[PBEsol] CdSiF6 [Fm-3m] (remark: without LO-TO splitting): highest Γ-point phonon frequency = 702 1/cm
[PET-OMAD-S (machine-learned potential)] In4AlPAs4 [Imm2], +3% [100] uniaxial strain, lateral dimensions fixed (remark: without LO-TO splitting): highest Γ-point phonon frequency = 332 1/cm